Calculated properties

We ran finite-field PBEsol on those unreacted O-H bonds that were held in place (5 per cell) around the step O-H* + GaMe3 → O-GaMe2* + CH4 on hydroxylated α-cristobalite SiO₂(101) (single silanols, 4.9 OH/nm²) (1.6 nm² surface cell) (remark: not checked against measurements; each bond is taken as a local mode) and found that its summed infrared intensity of their stretches (before the step, field normal to the surface) is 35 km/mol.